First-principles data

clean Ru(0001), reaction HfCp(NMe2)3 → C11H22HfN3* + H* (by C-H scission; HfCp(NMe2)3 = (cyclopentadienyl)tris(dimethylamido)hafnium) at a full inhibitor layer of CF3COOH (bound by CF3COOH → C2O2F3* + ½ H2; 6.3 per nm²), less one molecule per cell,, lateral cell area: 1.57 nm² by optB88-vdW//r2SCAN+rVV10 (remark: not checked against measurements; a product has no bond to the surface, and might desorb) => reaction energy to the adsorbed products, relative to the separated reactants -1.32 eV
clean Co(0001), reaction AcOH → C2H3O2* + H* (by C-H scission; AcOH = acetic acid), lateral cell area: 0.84 nm² by r2SCAN+rVV10 (remark: not checked against measurements) => reaction energy to the adsorbed products, relative to the separated reactants -0.96 eV
loss of one F atom from adsorbed SiF4 to the Mo(321) surface, leaving SiF3* and F*, at a silicon precoverage of 16.2 atoms per nm², simulation cell of 1.11 nm² in the surface plane by rev-vdW-DF2 (remark: not checked against measurements; the surface itself rearranges) => ΔrE for separately adsorbed species -0.27 eV
surface reaction AlH3Cl_ads → AlH2Cl_ads + H_ads on single-crystal W(110) by optB88-vdW//rev-vdW-DF2 (remark: this method puts whole depositions too far uphill) => ΔrE for separately adsorbed species -0.18 eV